Calculated properties

At the rev-vdW-DF2 level, Ag2CdSiS3Te (space group Cm) (remark: doubtful: it includes the strain energy of another functional's geometry) shows a heat of formation of -0.39 eV atom⁻¹.

At the HISS level, the (010) surface of AgZnGaS3 (space group Cm) (5.7 Å film) shows a calculated VBM–CBM gap of 3.29 eV.